First-principles data

Within HSE06, selenium-site phosphorus (PSe) in γ-indium monoselenide (R3m) (Wyckoff 3a site, 3-fold coordinated by In, mean neighbour distance 2.65 Å) is found to have a shortest P–In separation, defect charge 0 of 2.51 angstrom and a P off-site displacement, q = 0 of 0.05 angstrom.